Simulation summary

Within r²SCAN+rVV10, the reaction O-H* + Hf(MeCp)2Me(OMe) → O-Hf(MeCp)2(OMe)* + CH4 (Hf(MeCp)2Me(OMe) = methoxo(methyl)bis(methylcyclopentadienyl)hafnium) on (0001) face of 4H-SiC with a single OH on every outermost silicon (simulation cell cross-section 0.98 nm²) (remark: on the hexagonally stacked one of this polytype's two terraces) is found to have a length of the new Hf-O bond in the product of 2.11 Å. Within r²SCAN+rVV10, the reaction O-H* + HfCp(NMe2)3 → O-Hf(C5H5)(NMe2)2* + HNMe2 (HfCp(NMe2)3 = (cyclopentadienyl)tris(dimethylamido)hafnium) on native oxide of Co metal (wurtzite CoO(0001) model, 5.7 bridging OH groups per nm²) (simulation cell cross-section 1.40 nm²) is found to have a length of the new Hf-O bond in the product of 1.90 Å. Within r²SCAN+rVV10, the reaction O-H* + Hf(NMe2)4 → O-Hf(NMe2)3* + HNMe2 (Hf(NMe2)4 = tetrakis(dimethylamido)hafnium) on hydroxylated rutile SnO2(110), with 4.7 terminal OH and 4.7 bridging OH per nm² (1.29 nm² cell) (remark: includes a surface proton's move; sensitive to the slab's thickness) is found to have a length of the new Hf-O bond in the product of 2.23 Å. Within r²SCAN+rVV10, the reaction O-H* + Hf(NMe2)4 → O-Hf(NMe2)3* + HNMe2 (with further changes of bonds; Hf(NMe2)4 = tetrakis(dimethylamido)hafnium) on GaN(0001), with OH on three in four of the top Ga atoms and H2O on the rest (1.05 nm² cell) (remark: other bonds change too; the polar slab has an unscreened field; the slab has a lower form) is found to have a length of the new Hf-O bond in the product of 1.89 Å. Within r²SCAN+rVV10, the reaction O-H* + HfCp(NMe2)3 → O-Hf(NMe2)3* + CpH (HfCp(NMe2)3 = (cyclopentadienyl)tris(dimethylamido)hafnium) on hydroxyl-covered hexagonal La2O3(0001) (OH coverage 10.0 nm⁻²) (simulation cell cross-section 1.20 nm²) (remark: other bonds change too; the slab has a lower form; the surface has many forms, and lower ones may exist) is found to have a length of the new Hf-O bond in the product of 1.91 Å. The reaction O-H* + HfCp(NMe2)3 → O-Hf(C5H5)(NMe2)2* + HNMe2 (HfCp(NMe2)3 = (cyclopentadienyl)tris(dimethylamido)hafnium) on amorphous InGaZnO4 surface with an OH density of 6.9 nm⁻² (simulation cell cross-section 1.16 nm²) was studied in r²SCAN+rVV10 (remark: one patch of a glass that a learned potential made; the slab has a lower form), where its length of the new Hf-O bond in the product equals 1.91 Å. Within r²SCAN+rVV10, the reaction O-H* + HfCl4 → O-HfCl3* + HCl on OH/H-terminated Si0.5Ge0.5(100) (Si-OH and Ge-H on every dimer, alternating from side to side along the row) (simulation cell cross-section 1.22 nm²) (remark: one random arrangement of the alloy) is found to have a length of the new Hf-O bond in the product of 1.88 Å.